PBEsol + Boltzmann transport with a constant mean free path run on LiSr2Ge3 (Fddd, #70), relaxed using the r2SCAN functional, a the shortest axis and c the longest (remark: not checked against measurements) finished: transverse ordinary magnetoresistance Δρ/ρ0 (three-axis mean, B × mean free path = 100 T·nm) = 3.2 %, transverse ordinary magnetoresistance Δρ/ρ0 (three-axis mean, B × mean free path = 1000 T·nm) = 97 %, orbital Δρ/ρ (B ∥ I, three-axis average, Bℓ = 100 T nm) = 1.2 %, orbital Δρ/ρ (B ∥ I, three-axis average, Bℓ = 1000 T nm) = 19 %
LAK + Boltzmann transport with a constant mean free path run on L21 Ni2ZrSn, after r2SCAN structural relaxation (remark: not checked against measurements) finished: transverse ordinary magnetoresistance Δρ/ρ0 (three-axis mean, B × mean free path = 100 T·nm) = 0.62 %, transverse ordinary magnetoresistance Δρ/ρ0 (three-axis mean, B × mean free path = 1000 T·nm) = 39 %, orbital Δρ/ρ (B ∥ I, three-axis average, Bℓ = 100 T nm) = 0.15 %, orbital Δρ/ρ (B ∥ I, three-axis average, Bℓ = 1000 T nm) = 2.5 %
r2SCAN + SOC + Boltzmann transport with a constant mean free path run on Pd3TlH (Pm-3m), r2SCAN structure (remark: not checked against measurements) finished: transverse ordinary magnetoresistance Δρ/ρ0 (three-axis mean, B × mean free path = 100 T·nm) = 1.4 %, transverse ordinary magnetoresistance Δρ/ρ0 (three-axis mean, B × mean free path = 1000 T·nm) = 60 %, orbital Δρ/ρ (B ∥ I, three-axis average, Bℓ = 100 T nm) = 0.29 %, orbital Δρ/ρ (B ∥ I, three-axis average, Bℓ = 1000 T nm) = 8.5 %
HSE06 + Boltzmann transport with a constant mean free path run on Cr5B3 (I4/mcm, #140), after r2SCAN structural relaxation (remark: not checked against measurements) finished: transverse ordinary magnetoresistance Δρ/ρ0 (three-axis mean, B × mean free path = 100 T·nm) = 3.9 %, transverse ordinary magnetoresistance Δρ/ρ0 (three-axis mean, B × mean free path = 1000 T·nm) = 65 %, orbital Δρ/ρ (B ∥ I, three-axis average, Bℓ = 100 T nm) = 1.7 %, orbital Δρ/ρ (B ∥ I, three-axis average, Bℓ = 1000 T nm) = 21 %
HSE06 + Boltzmann transport with a constant mean free path run on LaNi2Sn2 (I4/mmm), r2SCAN structure (remark: not checked against measurements) finished: transverse ordinary magnetoresistance Δρ/ρ0 (three-axis mean, B × mean free path = 100 T·nm) = 1.1 %, transverse ordinary magnetoresistance Δρ/ρ0 (three-axis mean, B × mean free path = 1000 T·nm) = 19 %, orbital Δρ/ρ (B ∥ I, three-axis average, Bℓ = 100 T nm) = 0.44 %, orbital Δρ/ρ (B ∥ I, three-axis average, Bℓ = 1000 T nm) = 8.4 %
LAK + Boltzmann transport with a constant mean free path run on CaZn11 (I41/amd), r2SCAN structure (remark: not checked against measurements) finished: transverse ordinary magnetoresistance Δρ/ρ0 (three-axis mean, B × mean free path = 100 T·nm) = 3.2 %, transverse ordinary magnetoresistance Δρ/ρ0 (three-axis mean, B × mean free path = 1000 T·nm) = 56 %, orbital Δρ/ρ (B ∥ I, three-axis average, Bℓ = 100 T nm) = 1.6 %, orbital Δρ/ρ (B ∥ I, three-axis average, Bℓ = 1000 T nm) = 18 %
LAK + Boltzmann transport with a constant mean free path run on RhBi3 (Pnma, #62), r2SCAN cell and atomic positions, with c > a > b (remark: not checked against measurements; without dispersion, so weakly bound layers or chains may lie too far apart) finished: transverse ordinary magnetoresistance Δρ/ρ0 (three-axis mean, B × mean free path = 100 T·nm) = 2.2 %, transverse ordinary magnetoresistance Δρ/ρ0 (three-axis mean, B × mean free path = 1000 T·nm) = 57 %, orbital Δρ/ρ (B ∥ I, three-axis average, Bℓ = 100 T nm) = 0.94 %, orbital Δρ/ρ (B ∥ I, three-axis average, Bℓ = 1000 T nm) = 22 %
r2SCAN + SOC + Boltzmann transport with a constant mean free path run on Nb5Ge3B (P63/mcm, #193), after r2SCAN structural relaxation (remark: not checked against measurements) finished: transverse ordinary magnetoresistance Δρ/ρ0 (three-axis mean, B × mean free path = 100 T·nm) = 4.1 %, transverse ordinary magnetoresistance Δρ/ρ0 (three-axis mean, B × mean free path = 1000 T·nm) = 86 %, orbital Δρ/ρ (B ∥ I, three-axis average, Bℓ = 100 T nm) = 1.7 %, orbital Δρ/ρ (B ∥ I, three-axis average, Bℓ = 1000 T nm) = 24 %